Within SevenNet-l3i5 (machine-learned potential), B$_{6}$N$_{5}$Sb [Cm, monoclinic] (remark: doubtful: it includes the strain energy of another functional's geometry) is found to have a formation energy of -0.72 eV per atom.
Co$_{2}$AgCu$_{3}$ [Pm, monoclinic] was studied in PBEsol, where its formation energy equals 0.21 eV per atom.
Zn$_{3}$InAlO$_{6}$ [R3m, rhombohedral] was studied in SevenNet-0 (machine-learned potential), where its formation energy equals -1.65 eV per atom.
Within PW91, In$_{2}$NP [P3m1, trigonal] is found to have a formation energy of 0.02 eV per atom.
Hf$_{2}$SnTiO$_{8}$ [I$\bar{4}$2m, tetragonal] was studied in MACE-MPA-0+D3(BJ) (machine-learned potential), where its formation energy equals -3.10 eV per atom.
Within LDA, MgLaYO4 [I4mm] (remark: doubtful: it includes the strain energy of another functional's geometry) is found to have a formation energy of -3.35 eV per atom.
Within MACE-MPA-0 (machine-learned potential), Y$_{2}$CuO$_{4}$ [I4/mmm, tetragonal] is found to have a formation energy of -2.81 eV per atom.
Within PBE+D3(BJ), ordered SnS$_{0.75}$Se$_{0.75}$Te$_{0.5}$ [Pm, monoclinic] is found to have a formation energy of -0.34 eV per atom.